Calculated properties

According to HISS, V_O–2H complex near the interface of a-HfO2 on a-Al2O3 (0.1 Å from interface 1 on the amorphous Al2O3 side) (remark: one site in one model; one charge is only metastable; the passivant doesn't stay bonded at the defect; the defect moves or rebonds away from this site; a nearby site is lower; a lower state of another sort isn't counted; its depth differs with its charge; the same calculation in HSE06 missed its lab check) has an E(+4/+3) − EV, with EV of amorphous HfO2 of 6.62 eV. According to PBEsol, interstitial O at the Σ5 (310)[001] symmetric tilt grain boundary in bcc Mo (one oxygen atom for every 0.31 nm² of grain boundary, elongated normal to it at 0 K with transverse dimensions constrained, 52-site bicrystal of least width 5.2 Å, boundaries separated by 13 Å, strain based on the clean bicrystal's length, positive values tensile) has a normal traction at 0% strain of -3.4 GPa, a normal traction at 3% strain of 9.0 GPa and a normal traction at 6% strain of 16.5 GPa. According to r²SCAN on HSE06 geometries, Co at the La position in hexagonal lanthana (charge +3, spin 5/2, about Cs symmetry, nucleus: O with 1 Co at 1.79 Å and 3 La at 2.65 to 3.21 Å, 1.79 Å from the atom with the most spin) (remark: a lower, rearranged state exists; in a test radical the isotropic part was over 25% off the all-electron value) has an isotropic hyperfine parameter a for ¹⁷O of -17.2 MHz and a ¹⁷O dipolar hyperfine coupling T (A∥ = a_iso + 2T) of 2.23 MHz. At the PBEsol level, randomly placed F atoms on Mo sites in Mo3Si (Pm-3n) (6.2 per 100 lattice sites, or 8% of the Mo sites) (remark: many defects may have changed form on relaxing) shows a closest F···F contact of 2.07 Å, a shortest F–Si distance of 1.76 Å, a shortest F–Mo distance of 2.03 Å, a closest Si···Si contact of 3.81 Å, a shortest Si–Mo distance of 2.48 Å and a closest Mo···Mo contact of 2.34 Å. At the r2SCAN level, the complex formed by Ti at the Hf position and Y at the Zr position in ordered Hf0.5Zr0.5O2 (Pc) (polar o-phase, (001) planes stacked Hf/Zr/Hf/Zr, q = -1) (remark: such values missed their lab check) shows an initial-state O 1s core-level binding-energy shift relative to the perfect crystal (single atom 3.1 Å from the defect center, lower value of the 2 inequivalent sites at that distance) of -0.43 eV, an initial-state O 1s core-level binding energy shift relative to the pristine crystal for an atom 3.1 Å from the defect center (higher value of 2 inequivalent site types at that distance) of -0.29 eV, an initial-state O 1s core-level binding energy shift relative to the pristine crystal for an atom 3.3 Å from the defect center of -0.38 eV, an initial-state O 1s core-level binding energy shift relative to the pristine crystal for an atom 3.5 Å from the defect center of -0.04 eV, an initial-state O 1s core-level binding energy shift relative to the pristine crystal for an atom 3.7 Å from the defect center of -0.41 eV and an initial-state O 1s core-level binding energy shift relative to the pristine crystal for an atom 3.8 Å from the defect center of -0.09 eV. According to HISS, an O vacancy with added SH near the interface of amorphous Al2O3 on amorphous InGaZnO4 (0.2 Å into the amorphous InGaZnO4 from interface 1) (remark: one site in one model; the passivant doesn't stay bonded at the defect; an unsure charge correction; the same calculation in HSE06 missed its lab check) has an E(+5/+3) − EV, with EV of amorphous InGaZnO4 of 2.42 eV. According to r2SCAN, the Mn-O pair (Mn on Cu's site and interstitial O) in copper dialuminide (I4/mcm) (θ phase, supercell of 96 sites, pair separation 3.12 Å, 2 common host neighbours, O coordinated by 4 Al) has a relaxation volume difference ΔΩ_rel (pair minus sum of isolated defects) of 0.4 Å³, a largest displacement among the host lattice atoms of 0.23 Å, a q_Bader(Mn) of -1.80 e, a minimum Mn-Cu distance of 2.41 Å, a Mn off-site displacement of 0.09 Å and a q_Bader(O) of -1.82 e. At the PBEsol level, a Fe monomer on Rh(110) shows a distance to the closest Rh atom at the energetically most favorable site of 2.40 Å, an adatom height at the lowest-energy site, relative to the outermost atom of the clean surface of 1.12 Å, a net atomic charge from Bader analysis at the most stable site of 0.46 e and a Hirshfeld spin moment (absolute value) of the adsorbed atom at its global-minimum adsorption site of 3.24 Bohr magnetons.